Li substituting for Zn in Sc2ZnAl3 in Pmm2 (doped with 25% lithium) was studied in r2SCAN, where its lattice constant a equals 3.179 Å, its lattice parameter b equals 4.447 Å, its lattice parameter c equals 7.672 Å, its average distance from the dopant site to its 3 nearest neighbors equals 2.532 Å and its per-atom volume change ΔV/V_0 equals 0.744 %.
WNi4 in I4/m was studied in r2SCAN, where its lattice constant a equals 5.683 Å, its lattice parameter c equals 3.515 Å, its mass per unit volume equals 12.24 g/cc, its average nearest-neighbour interatomic distance equals 2.509 Å and its minimum nearest-neighbour distance equals 2.507 Å. In the lab, it shows a = 5.74, c = 3.56 Å (D1a).
Within PBEsol, Fe12NiCo2Pt in Pmmm is found to have a lattice constant a of 5.673 Å, a lattice parameter b of 5.679 Å and a lattice parameter c of 5.679 Å.
Within PBEsol, a (10-11)-oriented film of Ta6Mo (roughly 8 Å in thickness, corresponding to a {653} face of the cubic parent) is found to have a lattice constant a of 7.080 Å, a lattice parameter b of 7.080 Å, an average nearest-neighbour interatomic distance of 2.691 Å and a height difference Δz between the highest and lowest atoms of 7.300 Å.
Zr substituting for Nb in NbVMo6 in P4/mmm (1 out of 4) was studied in r2SCAN, where its lattice constant a equals 4.458 Å, its lattice parameter c equals 6.310 Å, its average distance from the dopant site to its 8 nearest neighbors equals 2.776 Å and its per-atom volume change ΔV/V_0 equals 0.592 %.
Within r2SCAN, Sb substituting for Ge (site 2 of 9) in Ge9Si5 in Cm (1 in 27) is found to have a lattice constant a of 6.887 Å, a lattice parameter b of 3.967 Å, a lattice parameter c of 22.72 Å, an average distance from the dopant site to its 4 nearest neighbors of 2.622 Å and a per-atom volume change ΔV/V_0 of 1.526 %.
Within r2SCAN+D3(BJ), Bi substituting for Te (site 3 of 4) in HfSnTe4 in P3m1 (1 out of 16) is found to have a lattice constant a of 4.044 Å, a lattice parameter c of 13.42 Å, an average distance from the dopant site to its 3 nearest neighbors of 2.998 Å and a per-atom volume change ΔV/V_0 of -1.663 %.
Si substituting for Ge (3-fold site) in UFeGe in P21/m (1 out of 8) was studied in PBEsol, where its lattice constant a equals 6.675 Å, its lattice parameter b equals 4.345 Å, its lattice parameter c equals 6.818 Å, its average distance from the dopant site to its 3 nearest neighbors equals 2.430 Å and its per-atom volume change ΔV/V_0 equals -0.622 %.